DFT results

A Ru atom (in O3Ru; bonded to 3 O, and to Pt of the surface) of the adsorbed product of the step RuO4 → RuO3* + O* on adsorbate-free Pt(111) (adsorption density 0.94 nm⁻²) was studied in r2SCAN+rVV10 (remark: the program warned about the relaxation's electronic state; the product may have lower forms), where its shortest Ru-O bond distance equals 1.67 angstrom, its longest Ru–O bond length equals 1.79 angstrom, its Ru–Pt(surf) bond length equals 2.54 angstrom and its height above the topmost non-hydrogen atom of the adsorbate-free surface equals 2.3 angstrom.
A Ru atom (in H2O4Ru; bonded to 4 O, and to 3 Si of the surface) of reacted RuO4 (split into Ru (on Si), 2 × OH (with H from the slab, on Si) and 2 × O (on Si)) on H-terminated Si(111) (one H per top-layer Si atom) (adsorption density 0.87 nm⁻²) was studied in r2SCAN+rVV10 (remark: other products may be lower), where its shortest Ru-O bond distance equals 2.19 angstrom, its longest Ru–O bond length equals 2.22 angstrom, its min. Ru-Si bond length (to surface) equals 2.39 angstrom, its longest Ru–Si(surf) bond length equals 2.49 angstrom and its height above the topmost non-hydrogen atom of the adsorbate-free surface equals 1.2 angstrom.
Within r2SCAN+rVV10, a Ru atom (in O3Ru; bonded to 3 O, and to Ir of the surface) of reacted RuO4 (split into O3Ru (on Ir) and O (on Ir)) on adsorbate-free Ir(111) (adsorption density 0.98 nm⁻²) (remark: other products may be lower) is found to have a shortest Ru-O bond distance of 1.67 angstrom, a longest Ru–O bond length of 1.82 angstrom, a Ru–Ir(surf) bond length of 2.57 angstrom and a height above the topmost non-hydrogen atom of the adsorbate-free surface of 2.4 angstrom.
A Ru atom (bonded to 4 O, and to O of the surface) of intact adsorbed RuO4 on dried a-SiO₂ slab with a free OH coverage of 1.4 nm⁻² and strained Si exposed at the surface (adsorption density 0.69 nm⁻²) was studied in r2SCAN+rVV10 (remark: one small patch, and a learned potential made the glass; the surface is metastable, as it has a lower form), where its shortest Ru-O bond distance equals 1.67 angstrom, its longest Ru–O bond length equals 1.80 angstrom, its Ru–O(surf) bond length equals 2.29 angstrom and its height above the topmost non-hydrogen atom of the adsorbate-free surface equals 0.4 angstrom.